Computed values

## Si7C6Ge [R3m], at 1 GPa
r2SCAN+rVV10 results
remark: doubtful: the cell's symmetry or starting geometry may have kept it from a lower structure
density of states within about 0.4 eV of the Fermi level: 0.111 states/eV per atom

## TaNb6WC4 [P3m1], +1% biaxial strain in the (0001) plane, other dimensions held
r²SCAN results
density of states within about 0.4 eV of the Fermi level: 0.389 states/eV per atom
energy relative to the unstrained cell: 5.097 meV/atom
mean in-plane stress, positive in tension: 5.749 GPa